First-principles data

Within r2SCAN, a neutral titanium antisite on the palladium site (12-fold site) in Pd<sub>5</sub>TiSi (#123) (28-atom supercell, referenced to the pure elements) is found to have a formation enthalpy of 1.2 eV. A neutral vacancy on the magnesium sublattice (site 2 of 2) in Zn<sub>4</sub>Mg<sub>3</sub>O<sub>7</sub> (#5) (28-atom supercell, referenced to the pure elements) was studied in vdW-DF (remark: doubtful: it includes the strain energy of another functional's geometry), where its formation enthalpy equals 8.4 eV.